PBEsol predicts that a neutral vacant Cd site (site 2 of 2) in Cd2HgS3 (P3m1) (supercell size: 24 atoms) (remark: doubtful: the moment doesn't fit the electron count, so bands are partly filled on this k-mesh) has a net spin moment of the cell of 0.998 μB and a largest spin moment on one atom of 0.117 μB.

PBEsol predicts that CuAg3Al4O8 (R-3m) has a static permittivity of 10.6.

HSE06 gives the (100) surface of HfO2 (Pmn21) (8.5 Å film) (remark: doubtful: two programs disagree under PBEsol) a theoretical band gap of 4.46 eV. In experiments on bulk HfO2 (monoclinic, P21/c), the band gap is 5.7 eV.

PBEsol gives the (001) surface of Nb6Mo5Ge (Immm) (d_slab = 13.5 Å) a density of states within about 0.2 eV of the Fermi level of 0.856 states/eV per atom.

PBEsol predicts that the (110) surface of FeCo2Ni2 (I4mm) (5.2 Å film) has a work function of 4.88 eV.

PBEsol gives the (001) surface of PtPd4Cu4 (I4/mmm) (d_slab = 3.7 Å) a density of states within about 0.2 eV of the Fermi level of 1.077 states/eV per atom.

r2SCAN+rVV10 gives Cd on the Si site in thortveitite-type YPS (substitution level 1/6) a net spin moment of the cell of 2 μB and a largest spin moment on one atom of 0.789 μB.

HSE06 gives the (010) surface of Cs2TeO2F4 (C2/m) (9.4 Å film) an electron affinity of 2.23 eV.